GGA-PBEsol gives PdRuIrNiSi$_{8}$ [P2/m, No. 10] a density of states within about 0.4 eV of the Fermi level of 0.284 states/eV per atom and an energy of mixing from Ru2IrNiSi8 and Pd2IrNiSi8 in the P2/m structure of -14.27 meV/atom.

MACE-MPA-0 (machine-learned potential) gives HfZrTiGeO$_{8}$ [Pmmm, No. 47] a formation energy of -2.99 eV per atom.